Simulation summary

## cubic Y2O3 (space group Ia-3), N on O's site next to a vacancy of O, charge 0, spin 1/2, about C1 symmetry, nucleus: Y with 4 O at 2.20 to 2.34 Å and 1 N at 2.25 Å, 4.25 Å from the atom with the most spin
PBEsol on HSE06 geometries results
remark: hardly checked against measurements for such a metal; the orbital term is left out, and may be large; the isotropic part lacks core polarization
isotropic hyperfine constant a of yttrium-89: -41.5 MHz
anisotropic ⁸⁹Y hyperfine parameter b (A∥ = a + 2b): -3.25 MHz

## silicon-I, Sb_Si–Au_Si, charge -1, spin 1/2, about Cs symmetry, nucleus: Si with 4 Si at 2.36 to 2.37 Å, 3.8 Å from the atom with the most spin, mean of 2 alike
r2SCAN on HSE06 geometries results
remark: the isotropic part lacks core polarization
isotropic part of the ²⁹Si hyperfine tensor: -23.9 MHz
²⁹Si dipolar hyperfine coupling T (A∥ = a_iso + 2T): -3.49 MHz